Q: What does DFT-PBEsol give for the band of the bend of OH bonded to Si (3 modes per cell) at the reacting site after the step O-H* + Mo(NMe2)4 → O-Mo(NMe2)3* + HNMe2 on α-cristobalite SiO2(101) surface with 4.9 single silanol groups per nm² (simulation cell of 1.6 nm²) (remark: not checked against measurements; the product may have lower forms; rough, from few k-points)?
A: The IR band intensity per simulation cell (sum over both field directions parallel to the surface) is 120 km/mol.

Task: estimate the DFT-PBEsol result for the band of the Si-N stretch of NH2 bonded to Si (4 modes per cell) at the reacting site before the step N-H* + HfCl4 → N-HfCl3* + HCl on Si(100)-(2×1) with coadsorbed NH2 and H (one pair per dimer, all NH2 along one edge of the dimer row) (simulation cell of 1.2 nm²) (remark: not checked against measurements).
Answer: absolute IR intensity A per cell (E-field perpendicular to the surface) 41 km/mol

Q: What does r²SCAN+rVV10 give for the band of the C-C stretch of CH bonded to two C and Mo (mixed with the C-C stretch of CH bonded to two C and two Mo; bend of CH bonded to two C and two Mo; one mode per cell) at the reacting site after the step RuCp2 → Ru(C5H5)* + C5H5* on bare Mo(110) (1.1 nm² cell) (remark: not checked against measurements; the product may have lower forms)?
A: The absolute IR intensity A per cell (E-field perpendicular to the surface) is 2.5 km/mol.